{"formula": "Lu₇InO₁₂", "sg": "Pm, monoclinic", "xc": "r2SCAN", "first-shell ⟨d⟩ at the Lu site [Å]": 2.321}